{"compound": "WO3", "space_group": "P21/c, No. 14", "system": "F replacing O, on the 4e site with 2 W neighbours at a mean 1.91 Å", "method": "hybrid DFT (HSE06)", "closest fluorine–tungsten distance, charge state +1 [angstrom]": 2.04, "displacement of F from the lattice site in charge state +1 [angstrom]": 0.06, "closest fluorine–tungsten distance, charge state 0 [angstrom]": 2.04, "displacement of F from the lattice site in charge state 0 [angstrom]": 0.07}